First-principles data

compound; space group; functional; net spin moment [μB per atom]
NiMg14SrO16; P4/mmm; r2SCAN+U; 0.00
KGdNiO3; Cmcm; r2SCAN+U; 0.00
TiCrLi2S4; P2/m; r2SCAN; 0.25
copper oxychloride (Cu2(OH)3Cl); C2/m; r2SCAN; 0.00
SnLa3O; Imm2; r2SCAN+rVV10; 0.03
CaCo2(PO4)2; P-1; r2SCAN+U; 0.00
MnAgNa2Cl5; Cmc21; r2SCAN+U; 0.00
Na3CdIn2O6; C2/m; r2SCAN; 0.08